| Compound | Space group | Theory | Result |
|---|---|---|---|
| MgNi3Ge2 | P63/mmc | r²SCAN | interband part of Im ε(ω) at a photon energy of 3 eV 10; interband part of Im ε(ω) at a photon energy of 5 eV 8.6 |
| V$_3$Cr$_2$Al | P4/mmm, no. 123 | r²SCAN | interband part of Im ε(ω) at a photon energy of 0.5 eV 47; interband part of Im ε(ω) at a photon energy of 0.75 eV 33; interband part of Im ε(ω) at a photon energy of 1 eV 28; interband part of Im ε(ω) at a photon energy of 1.25 eV 28; interband part of Im ε(ω) at a photon energy of 1.5 eV 33; interband part of Im ε(ω) at a photon energy of 2 eV 25 |
| YbMnGe | P-62m | r²SCAN | interband part of Im ε(ω) at a photon energy of 0.5 eV 21; interband part of Im ε(ω) at a photon energy of 0.75 eV 23; interband part of Im ε(ω) at a photon energy of 1 eV 22; interband part of Im ε(ω) at a photon energy of 1.25 eV 18; interband part of Im ε(ω) at a photon energy of 1.5 eV 17; interband part of Im ε(ω) at a photon energy of 2 eV 20 |
| Au6In5 | Cmmm | r²SCAN | interband part of Im ε(ω) at a photon energy of 3 eV 6.2; interband part of Im ε(ω) at a photon energy of 5 eV 3.8 |
| MgTiZnIn | Pmmm | r²SCAN | interband part of Im ε(ω) at a photon energy of 0.5 eV 33; interband part of Im ε(ω) at a photon energy of 0.75 eV 31; interband part of Im ε(ω) at a photon energy of 1 eV 29; interband part of Im ε(ω) at a photon energy of 1.25 eV 26; interband part of Im ε(ω) at a photon energy of 1.5 eV 24; interband part of Im ε(ω) at a photon energy of 2 eV 22 |
| BaPd3Si2 | P6/mmm | r²SCAN | interband part of Im ε(ω) at a photon energy of 0.5 eV 40; interband part of Im ε(ω) at a photon energy of 0.75 eV 50; interband part of Im ε(ω) at a photon energy of 1 eV 27; interband part of Im ε(ω) at a photon energy of 1.25 eV 14; interband part of Im ε(ω) at a photon energy of 1.5 eV 11; interband part of Im ε(ω) at a photon energy of 2 eV 12 |
| Ti$_6$Zn$_5$Al | Cmmm, no. 65 | r²SCAN | interband part of Im ε(ω) at a photon energy of 0.5 eV 41; interband part of Im ε(ω) at a photon energy of 0.75 eV 31; interband part of Im ε(ω) at a photon energy of 1 eV 27; interband part of Im ε(ω) at a photon energy of 1.25 eV 25; interband part of Im ε(ω) at a photon energy of 1.5 eV 30; interband part of Im ε(ω) at a photon energy of 2 eV 22 |
| AgBi3 | Imm2 | r2SCAN+rVV10 | interband part of Im ε(ω) at a photon energy of 0.5 eV 82; interband part of Im ε(ω) at a photon energy of 0.75 eV 69; interband part of Im ε(ω) at a photon energy of 1 eV 57; interband part of Im ε(ω) at a photon energy of 1.25 eV 48; interband part of Im ε(ω) at a photon energy of 1.5 eV 29; interband part of Im ε(ω) at a photon energy of 2 eV 23 |